Calculated properties

compound; symmetry; functional; remark; ΔH_mix relative to Mg4STe3 (Pmm2) and Zn4STe3 (Pmm2) [meV per atom]
Mg3ZnSTe3; Pmm2; SCAN; doubtful: it includes the strain energy of another functional's geometry; -15.54
Mg2Zn2STe3; Pmm2; SCAN; doubtful: it includes the strain energy of another functional's geometry; 18.67
MgZn3STe3; Pmm2; MS0; -; -24.52